(100) tetragonal zirconium(IV) oxide surface, 7.2 Å film by HSE06@PBE => electron affinity 1.71 eV [lab value: ZrO2 (phase not stated): electron affinity 2.5 eV]